Relaxed structures from a DFT study of Te on Ge's site at the 30° Shockley partial in Ge (Fd-3m)

They can include metastable forms and reference structures, such as a clean host or a free molecule. Learned potentials proposed many of the starting structures, and made any amorphous part.

The defect in the dipole's cell (Ge575Te), relaxed in r2SCAN:
576
Lattice="21.4749 -19.7064 0.976 20.3655 19.7064 -0.8394 0 0 16.0607" pbc="T T T"
Ge 12.515 9.426 -0.341
Ge 28.771 10.25 -0.284
Ge 17.225 6.144 -0.166
Ge 26.49 6.965 -0.184
Ge 19.527 9.416 -0.153
Ge 26.47 9.414 -0.197
Ge 14.854 10.242 -0.224
Ge 14.881 12.714 -0.204
Ge 17.279 3.686 -0.095
Ge 24.238 3.685 -0.073
Ge 24.186 6.139 -0.133
Ge 19.546 6.958 -0.135
Ge 21.847 10.233 -0.148
Ge 21.856 12.691 -0.12
Ge 17.225 13.514 -0.131
Ge 24.171 13.512 -0.147
Ge 17.287 15.974 -0.054
Ge 24.21 15.969 -0.082
Ge 21.937 2.859 -0.049
Ge 19.628 16.807 -0.03
Ge 19.744 -0.417 0.086
Ge 15.2 0.405 0.072
Ge 22.043 0.404 0.065
Ge 12.937 -0.43 0.151
Ge 12.971 -2.902 0.284
Ge 26.869 -2.869 0.279
Ge 29.326 -6.95 0.428
Ge 10.748 -6.304 0.457
Ge 31.663 -6.093 0.527
Ge 10.742 -3.897 0.456
Ge 31.668 -3.595 0.485
Ge 8.41 -7.024 0.58
Ge 6.146 -2.895 0.697
Ge 34.044 -2.824 0.866
Ge 6.213 -0.409 0.87
Ge 3.959 0.429 0.965
Ge 41.323 -0.428 1.105
Ge 39.045 0.415 1.17
Ge 4.238 2.887 1.197
Ge 34.301 -0.375 1.316
Ge 6.606 3.688 1.278
Ge 6.65 6.155 1.366
Ge 34.568 3.763 1.486
Ge 34.585 6.204 1.534
Ge 8.999 6.94 1.578
Ge 11.348 10.27 1.638
Ge 32.257 3.013 1.72
Ge 13.713 6.138 1.744
Ge 29.933 7.055 1.712
Ge 29.932 9.482 1.712
Ge 9.604 -0.654 1.79
Ge 11.437 2.81 1.751
Ge 13.756 3.672 1.83
Ge 27.654 6.164 1.819
Ge 16.042 6.959 1.824
Ge 16.031 9.423 1.798
Ge 25.313 10.229 1.82
Ge 25.314 12.678 1.843
Ge 18.456 2.863 1.939
Ge 25.403 2.871 1.942
Ge 20.767 3.681 1.946
Ge 27.696 3.709 1.882
Ge 20.711 6.137 1.884
Ge 23.024 6.956 1.875
Ge 23.002 9.41 1.858
Ge 18.361 10.235 1.851
Ge 18.38 12.695 1.88
Ge 20.706 13.515 1.897
Ge 30.093 -0.392 2.039
Ge 20.761 15.973 1.969
Ge 23.083 16.805 1.951
Ge 16.287 -0.419 2.133
Ge 23.213 -0.42 2.085
Ge 11.752 0.383 2.131
Ge 18.585 0.408 2.093
Ge 25.495 0.415 2.07
Ge 18.776 -16.818 2.185
Ge 21.096 -15.986 2.165
Ge 21.141 -13.528 2.243
Ge 21.061 -3.693 2.212
Ge 16.421 -2.876 2.225
Ge 23.371 -2.874 2.221
Ge 16.526 -12.688 2.301
Ge 23.467 -12.709 2.26
Ge 16.524 -10.238 2.329
Ge 23.48 -10.247 2.294
Ge 18.835 -9.421 2.29
Ge 25.81 -9.433 2.343
Ge 18.809 -6.967 2.279
Ge 25.796 -6.97 2.324
Ge 14.173 -6.164 2.345
Ge 21.121 -6.149 2.269
Ge 14.129 -3.71 2.29
Ge 28.076 -3.681 2.326
Ge 32.257 0.645 2.333
Ge 28.124 -6.147 2.406
Ge 9.584 -3.01 2.43
Ge 30.397 -2.821 2.41
Ge 30.494 -10.279 2.51
Ge 11.894 -9.456 2.457
Ge 11.882 -7.019 2.479
Ge 32.845 -6.949 2.57
Ge 7.256 -6.217 2.609
Ge 7.279 -3.778 2.651
Ge 35.195 -6.163 2.771
Ge 7.582 0.374 2.798
Ge 35.244 -3.696 2.852
Ge 37.616 -2.897 2.936
Ge 2.857 -0.429 2.968
Ge 0.581 0.417 3.025
Ge 37.916 -0.44 3.16
Ge 35.661 0.397 3.24
Ge 7.804 2.823 3.268
Ge 35.706 2.881 3.438
Ge 10.177 6.08 3.623
Ge 33.43 7.011 3.563
Ge 10.174 3.583 3.684
Ge 31.101 3.888 3.699
Ge 31.092 6.295 3.702
Ge 12.512 6.939 3.724
Ge 12.516 9.424 3.677
Ge 28.779 10.257 3.747
Ge 26.496 6.973 3.834
Ge 26.474 9.423 3.82
Ge 14.855 10.237 3.794
Ge 14.879 12.706 3.816
Ge 14.95 2.855 3.884
Ge 28.87 2.894 3.876
Ge 17.271 3.681 3.925
Ge 24.243 3.689 3.945
Ge 17.217 6.142 3.853
Ge 24.192 6.144 3.884
Ge 19.541 6.956 3.883
Ge 19.525 9.416 3.864
Ge 21.846 10.235 3.869
Ge 21.861 12.694 3.895
Ge 17.219 13.515 3.889
Ge 24.18 13.514 3.869
Ge 24.229 15.973 3.931
Ge 28.913 0.423 4.021
Ge 21.943 2.863 3.966
Ge 17.279 15.975 3.968
Ge 19.616 16.806 3.99
Ge 19.778 -0.415 4.098
Ge 26.643 -0.411 4.096
Ge 15.076 0.403 4.122
Ge 22.069 0.409 4.085
Ge 22.231 -16.817 4.163
Ge 17.641 -15.981 4.216
Ge 24.567 -15.986 4.19
Ge 17.591 -3.697 4.233
Ge 24.557 -3.696 4.25
Ge 19.892 -2.87 4.208
Ge 12.769 -0.455 4.231
Ge 17.673 -13.524 4.288
Ge 24.623 -13.525 4.271
Ge 19.988 -12.702 4.26
Ge 26.963 -12.714 4.339
Ge 19.994 -10.244 4.293
Ge 15.367 -9.422 4.347
Ge 22.313 -9.427 4.298
Ge 15.344 -6.973 4.34
Ge 22.291 -6.969 4.285
Ge 17.649 -6.151 4.287
Ge 24.613 -6.154 4.315
Ge 12.973 -2.902 4.307
Ge 26.872 -2.861 4.294
Ge 13.068 -10.264 4.429
Ge 26.987 -10.244 4.365
Ge 29.335 -6.946 4.44
Ge 29.326 -9.431 4.487
Ge 10.699 -6.17 4.483
Ge 31.674 -6.092 4.536
Ge 10.684 -3.708 4.489
Ge 31.69 -3.598 4.477
Ge 8.403 -7.008 4.606
Ge 6.189 -2.928 4.707
Ge 6.408 -0.46 4.822
Ge 34.086 -2.854 4.857
Ge 4.108 0.406 4.938
Ge 32.324 0.638 4.907
Ge 41.264 -0.429 5.149
Ge 34.472 -0.419 5.207
Ge 38.99 0.414 5.216
Ge 4.259 2.876 5.202
Ge 6.619 3.679 5.274
Ge 6.659 6.15 5.37
Ge 34.591 3.774 5.467
Ge 34.594 6.21 5.542
Ge 32.296 2.988 5.597
Ge 9.004 6.94 5.588
Ge 29.952 7.02 5.748
Ge 29.942 9.455 5.739
Ge 11.346 10.273 5.653
Ge 11.405 2.793 5.782
Ge 13.701 6.127 5.766
Ge 27.66 6.158 5.833
Ge 16.033 6.953 5.844
Ge 16.026 9.42 5.817
Ge 25.311 10.225 5.839
Ge 30.283 -0.357 5.941
Ge 13.737 3.654 5.852
Ge 27.704 3.705 5.881
Ge 20.713 6.138 5.899
Ge 23.025 6.956 5.89
Ge 23 9.409 5.875
Ge 18.358 10.233 5.867
Ge 18.38 12.694 5.894
Ge 25.308 12.674 5.867
Ge 20.707 13.516 5.911
Ge 18.46 2.864 5.953
Ge 25.413 2.868 5.956
Ge 20.77 3.683 5.961
Ge 20.764 15.975 5.98
Ge 23.09 16.808 5.96
Ge 16.32 -0.421 6.103
Ge 23.225 -0.418 6.114
Ge 18.607 0.41 6.082
Ge 25.516 0.412 6.099
Ge 18.766 -16.818 6.205
Ge 21.087 -15.983 6.185
Ge 21.063 -3.692 6.228
Ge 16.425 -2.877 6.232
Ge 23.373 -2.872 6.235
Ge 21.137 -13.524 6.261
Ge 16.533 -12.684 6.31
Ge 23.463 -12.701 6.278
Ge 16.527 -10.235 6.343
Ge 23.483 -10.24 6.31
Ge 18.838 -9.419 6.306
Ge 18.811 -6.965 6.298
Ge 25.807 -6.958 6.337
Ge 21.123 -6.148 6.286
Ge 14.134 -3.715 6.312
Ge 28.109 -3.658 6.333
Ge 11.577 0.357 6.255
Ge 11.895 -9.462 6.44
Ge 25.814 -9.424 6.36
Ge 11.886 -7.026 6.44
Ge 14.178 -6.168 6.353
Ge 28.14 -6.13 6.415
Ge 30.445 -2.796 6.404
Ge 30.495 -10.28 6.523
Ge 32.84 -6.947 6.588
Ge 7.248 -6.222 6.641
Ge 9.551 -3 6.582
Ge 7.256 -3.786 6.706
Ge 35.19 -6.167 6.789
Ge 35.237 -3.705 6.875
Ge 2.905 -0.424 6.931
Ge 7.4 0.413 6.923
Ge 37.597 -2.891 6.955
Ge 0.618 0.415 7.002
Ge 37.802 -0.424 7.194
Ge 9.534 -0.649 7.257
Ge 35.524 0.44 7.264
Ge 7.768 2.847 7.302
Ge 35.672 2.908 7.453
Ge 10.168 6.087 7.642
Ge 33.429 7.016 7.57
Ge 10.156 3.592 7.706
Ge 31.175 3.695 7.692
Ge 31.142 6.155 7.698
Ge 12.506 6.943 7.742
Ge 12.514 9.428 7.692
Ge 26.496 6.96 7.846
Ge 26.473 9.409 7.835
Ge 14.853 10.242 7.813
Ge 28.777 10.241 7.759
Ge 14.877 12.713 7.834
Ge 14.964 2.854 7.896
Ge 28.884 2.887 7.872
Ge 17.277 3.688 7.938
Ge 17.223 6.146 7.868
Ge 24.19 6.138 7.899
Ge 19.545 6.959 7.898
Ge 19.525 9.417 7.88
Ge 21.845 10.235 7.885
Ge 21.853 12.693 7.913
Ge 17.219 13.52 7.902
Ge 24.169 13.513 7.887
Ge 29.098 0.441 7.978
Ge 21.942 2.859 7.981
Ge 24.245 3.684 7.955
Ge 17.279 15.982 7.978
Ge 24.208 15.97 7.951
Ge 19.621 16.809 8.003
Ge 19.748 -0.417 8.121
Ge 26.782 -0.405 8.07
Ge 15.197 0.405 8.105
Ge 22.049 0.403 8.1
Ge 22.237 -16.818 8.172
Ge 17.623 -15.982 8.231
Ge 24.575 -15.989 8.194
Ge 17.585 -3.694 8.25
Ge 19.887 -2.872 8.223
Ge 12.934 -0.431 8.184
Ge 17.666 -13.525 8.304
Ge 24.627 -13.528 8.279
Ge 19.983 -12.703 8.277
Ge 26.967 -12.722 8.348
Ge 19.996 -10.244 8.309
Ge 22.315 -9.424 8.314
Ge 22.299 -6.965 8.299
Ge 17.639 -6.15 8.304
Ge 24.622 -6.147 8.327
Ge 24.57 -3.687 8.259
Ge 12.97 -2.903 8.316
Ge 26.891 -2.858 8.298
Ge 13.05 -10.246 8.443
Ge 26.988 -10.25 8.377
Ge 15.361 -9.43 8.362
Ge 15.334 -6.979 8.358
Ge 29.325 -9.431 8.5
Ge 29.332 -6.946 8.454
Ge 10.748 -6.306 8.49
Ge 10.742 -3.899 8.489
Ge 31.685 -3.589 8.494
Ge 8.413 -7.031 8.619
Ge 31.664 -6.083 8.552
Ge 6.144 -2.892 8.731
Ge 34.066 -2.825 8.859
Ge 6.21 -0.407 8.904
Ge 3.957 0.43 8.999
Ge 41.294 -0.426 9.137
Ge 34.231 -0.365 9.17
Ge 39.005 0.41 9.198
Ge 4.236 2.888 9.228
Ge 6.605 3.688 9.309
Ge 6.65 6.156 9.396
Ge 34.542 3.768 9.49
Ge 34.582 6.202 9.551
Ge 8.998 6.943 9.608
Ge 32.29 2.853 9.691
Ge 29.971 6.98 9.72
Ge 29.95 9.427 9.736
Ge 11.346 10.277 9.67
Ge 9.603 -0.654 9.823
Ge 11.436 2.811 9.783
Ge 13.712 6.139 9.776
Ge 27.669 6.148 9.841
Ge 16.028 9.426 9.834
Ge 13.755 3.673 9.862
Ge 27.714 3.694 9.885
Ge 20.712 6.136 9.914
Ge 16.04 6.962 9.858
Ge 23.025 6.955 9.904
Ge 23.002 9.409 9.888
Ge 18.359 10.237 9.883
Ge 25.314 10.226 9.85
Ge 18.376 12.698 9.91
Ge 25.315 12.676 9.874
Ge 20.703 13.518 9.929
Ge 30.245 -0.343 10.039
Ge 18.457 2.862 9.969
Ge 25.42 2.863 9.961
Ge 20.77 3.68 9.975
Ge 20.756 15.976 10.001
Ge 23.079 16.807 9.982
Ge 23.26 -0.419 10.099
Ge 18.585 0.407 10.123
Ge 25.564 0.407 10.059
Ge 18.763 -16.821 10.212
Ge 21.087 -15.988 10.196
Ge 21.067 -3.691 10.239
Ge 23.38 -2.873 10.243
Ge 16.286 -0.421 10.164
Ge 11.75 0.384 10.163
Ge 21.137 -13.529 10.273
Ge 16.524 -12.692 10.328
Ge 23.464 -12.709 10.29
Ge 23.481 -10.247 10.323
Ge 18.835 -9.421 10.319
Ge 18.812 -6.967 10.308
Ge 21.125 -6.148 10.297
Ge 14.129 -3.715 10.321
Ge 28.096 -3.673 10.343
Ge 16.42 -2.878 10.255
Ge 16.525 -10.242 10.358
Ge 25.81 -9.431 10.372
Ge 25.801 -6.966 10.351
Ge 14.172 -6.17 10.375
Ge 28.129 -6.14 10.431
Ge 30.408 -2.788 10.412
Ge 30.493 -10.276 10.539
Ge 11.896 -9.468 10.486
Ge 11.882 -7.028 10.51
Ge 9.584 -3.011 10.462
Ge 32.839 -6.94 10.599
Ge 7.255 -6.217 10.64
Ge 32.444 0.569 10.557
Ge 7.279 -3.778 10.682
Ge 35.186 -6.147 10.805
Ge 7.583 0.376 10.829
Ge 35.23 -3.673 10.874
Ge 37.604 -2.885 10.97
Ge 2.844 -0.427 10.998
Ge 0.564 0.416 11.054
Ge 35.573 0.431 11.146
Ge 37.855 -0.423 11.203
Ge 7.804 2.824 11.298
Ge 35.678 2.897 11.441
Ge 31.109 3.779 11.648
Ge 33.428 6.992 11.588
Ge 10.174 3.586 11.715
Ge 10.177 6.083 11.653
Ge 31.109 6.215 11.738
Ge 12.515 9.428 11.707
Ge 12.511 6.942 11.755
Ge 26.478 9.415 11.846
Ge 14.851 10.247 11.827
Ge 28.787 10.238 11.76
Ge 14.871 12.722 11.848
Ge 14.95 2.854 11.914
Ge 28.853 2.892 11.908
Ge 17.218 6.14 11.882
Ge 24.198 6.138 11.909
Ge 19.541 6.956 11.912
Ge 26.504 6.964 11.854
Ge 19.525 9.415 11.892
Ge 21.846 10.234 11.898
Ge 21.861 12.693 11.924
Ge 17.215 13.518 11.92
Ge 24.18 13.514 11.897
Ge 28.945 0.432 11.962
Ge 21.949 2.86 11.992
Ge 17.272 3.68 11.954
Ge 24.252 3.682 11.964
Ge 17.271 15.979 11.996
Ge 24.229 15.973 11.96
Ge 19.61 16.808 12.022
Ge 19.791 -0.417 12.119
Ge 26.673 -0.417 12.119
Ge 22.088 0.405 12.096
Ge 22.224 -16.817 12.193
Ge 17.626 -15.986 12.245
Ge 24.563 -15.987 12.22
Ge 19.894 -2.873 12.235
Ge 15.075 0.401 12.152
Ge 17.665 -13.528 12.317
Ge 24.621 -13.526 12.301
Ge 19.982 -12.705 12.29
Ge 19.991 -10.246 12.323
Ge 22.311 -9.429 12.327
Ge 22.291 -6.97 12.314
Ge 17.648 -6.154 12.316
Ge 24.613 -6.156 12.342
Ge 17.592 -3.699 12.262
Ge 24.557 -3.697 12.276
Ge 12.972 -2.904 12.337
Ge 26.874 -2.87 12.31
Ge 12.769 -0.456 12.261
Ge 26.96 -12.715 12.369
Ge 26.985 -10.245 12.394
Ge 15.364 -9.432 12.377
Ge 15.343 -6.98 12.37
Ge 13.064 -10.279 12.461
Ge 29.324 -9.43 12.517
Ge 29.328 -6.946 12.468
Ge 10.701 -6.175 12.512
Ge 10.685 -3.712 12.519
Ge 31.652 -3.588 12.49
Ge 8.407 -7.021 12.628
Ge 31.665 -6.086 12.569
Ge 6.188 -2.925 12.735
Ge 6.407 -0.458 12.85
Ge 34.032 -2.85 12.881
Ge 4.106 0.408 12.964
Ge 34.463 -0.405 13.195
Ge 41.246 -0.426 13.18
Ge 38.966 0.418 13.244
Ge 4.259 2.877 13.231
Ge 6.619 3.68 13.303
Ge 6.659 6.151 13.4
Ge 34.606 3.758 13.513
Ge 34.584 6.205 13.578
Ge 9.004 6.941 13.618
Ge 32.247 3.157 13.709
Ge 11.346 10.277 13.684
Ge 11.406 2.793 13.812
Ge 13.702 6.126 13.795
Ge 29.95 7.012 13.759
Ge 16.027 9.419 13.844
Ge 29.941 9.45 13.758
Ge 13.738 3.654 13.881
Ge 27.693 3.705 13.914
Ge 20.715 6.136 13.925
Ge 27.657 6.159 13.864
Ge 16.034 6.953 13.872
Ge 23.027 6.953 13.914
Ge 23.002 9.407 13.901
Ge 18.359 10.232 13.896
Ge 25.313 10.223 13.864
Ge 18.381 12.693 13.921
Ge 25.309 12.672 13.893
Ge 20.708 13.516 13.939
Ge 29.957 -0.444 14.05
Ge 18.463 2.862 13.98
Ge 25.403 2.866 13.987
Ge 20.773 3.68 13.986
Ge 20.766 15.975 14.007
Ge 23.091 16.808 13.987
Ge 16.324 -0.422 14.129
Ge 23.22 -0.421 14.135
Ge 18.613 0.408 14.104
Ge 25.51 0.41 14.112
Ge 18.756 -16.817 14.235
Ge 21.081 -15.985 14.216
Ge 21.133 -13.527 14.29
Ge 16.529 -12.692 14.345
Ge 23.459 -12.705 14.308
Ge 23.477 -10.245 14.34
Ge 18.834 -9.424 14.337
Ge 18.808 -6.969 14.328
Ge 21.12 -6.151 14.315
Ge 14.135 -3.716 14.341
Ge 21.061 -3.694 14.257
Ge 16.426 -2.878 14.261
Ge 23.372 -2.876 14.263
Ge 11.578 0.357 14.284
Ge 16.522 -10.24 14.375
Ge 25.808 -9.433 14.39
Ge 25.794 -6.969 14.369
Ge 14.178 -6.17 14.382
Ge 28.124 -6.151 14.449
Ge 28.067 -3.685 14.365
Te 32.326 0.616 14.442
Ge 11.896 -9.468 14.47
Ge 11.886 -7.031 14.47
Ge 30.405 -2.853 14.451
Ge 30.495 -10.277 14.553
Ge 32.838 -6.94 14.618
Ge 9.551 -3.001 14.61
Ge 7.249 -6.224 14.66
Ge 7.257 -3.787 14.73
Ge 35.183 -6.141 14.823
Ge 35.219 -3.663 14.91
Ge 37.599 -2.89 14.99
Ge 2.908 -0.424 14.956
Ge 0.623 0.417 15.024
Ge 7.4 0.414 14.95
Ge 37.826 -0.429 15.249
Ge 9.535 -0.648 15.284
Ge 35.537 0.417 15.35
Ge 7.769 2.847 15.331
Ge 35.676 2.893 15.507
Ge 33.426 7.017 15.614
Ge 10.157 3.592 15.736
Ge 10.169 6.087 15.672
Ge 31.104 3.815 15.794
Ge 31.103 6.25 15.768
Ge 12.507 6.941 15.77
Ge 14.965 2.853 15.925
Ge 28.845 2.9 15.926
Ge 26.655 -0.417 16.147
Ge 28.928 0.44 16.085
Ge 22.239 -16.817 16.2
Ge 24.576 -15.989 16.223
Ge 17.626 -15.984 16.269
Ge 17.664 -13.526 16.339
Ge 24.627 -13.528 16.309
Ge 19.983 -12.706 16.308
Ge 19.992 -10.247 16.34
Ge 22.311 -9.429 16.345
Ge 22.291 -6.97 16.331
Ge 17.639 -6.149 16.334
Ge 17.585 -3.694 16.28
Ge 24.552 -3.697 16.294
Ge 19.887 -2.872 16.253
Ge 26.968 -12.723 16.378
Ge 26.987 -10.251 16.408
Ge 15.361 -9.427 16.395
Ge 15.334 -6.976 16.388
Ge 24.612 -6.156 16.361
Ge 13.051 -10.243 16.478
Ge 29.324 -9.434 16.532
